Simulation summary

Within r2SCAN-D4//ωB97X-D3(BJ), gaseous Mn(OH)(acac) (name: (acetylacetonato)(hydroxo)manganese) (remark: not checked against measurements) is found to have a vertical ionization energy of 7.77 eV, an adiabatic ionization potential of 6.99 eV, a VEA of 0.31 eV, an adiabatic EA of 0.59 eV and a vertical photodetachment energy of the anion of 0.83 eV. gaseous W(CO)5(NMe3) (name: pentacarbonyl(trimethylamine)tungsten) was studied in B2GP-PLYP-D3(BJ)//ωB97X-D3(BJ) (remark: not checked against measurements), where its vertical ionization energy equals 7.64 eV, its adiabatic ionization potential equals 7.52 eV, its VEA equals 0.21 eV, its adiabatic EA equals 0.63 eV and its vertical photodetachment energy of the anion equals 1.02 eV. Within CCSD(T)//ωB97X-D3(BJ), gaseous SiCl2(NMe2)2 (name: dichlorobis(dimethylamino)silane) (remark: not checked against measurements) is found to have a vertical ionization energy of 8.89 eV and an adiabatic ionization potential of 8.09 eV. Within ωB97M-V//ωB97X-D3(BJ), gaseous Ru(vtms)(CO)3 (name: tricarbonyl(vinyltrimethylsilane)ruthenium) (remark: not checked against measurements) is found to have a vertical ionization energy of 7.67 eV, an adiabatic ionization potential of 6.80 eV, a VEA of 0.23 eV, an adiabatic EA (anion rearranges during geometry optimization) of 1.58 eV and a vertical detachment energy of the rearranged negative ion of 2.28 eV. gaseous ZrH(NHMe)3 (name: hydridotris(methylamido)zirconium) was studied in CCSD(T)//ωB97X-D3(BJ) (remark: not checked against measurements), where its vertical ionization energy equals 8.70 eV and its adiabatic ionization potential equals 7.84 eV. Within PBE0-D3(BJ)//ωB97X-D3(BJ), gaseous Si(GeH3)(NMe2)3 (name: tris(dimethylamino)(germyl)silane) (remark: not checked against measurements) is found to have a vertical ionization energy of 7.38 eV and an adiabatic ionization potential of 7.18 eV. gaseous Cr(C2H4)(CO)5 (name: pentacarbonyl(ethylene)chromium) was studied in ωB97M-V//ωB97X-D3(BJ) (remark: not checked against measurements; the double hybrid and the other functionals disagree), where its vertical ionization energy equals 7.63 eV. Within ωB97M-V//ωB97X-D3(BJ), gaseous Fe(C6H6)(C4H6) (name: (benzene)(butadiene)iron) (remark: not checked against measurements; the double hybrid and the other functionals disagree) is found to have a vertical ionization energy of 6.21 eV and an adiabatic ionization potential of 5.67 eV.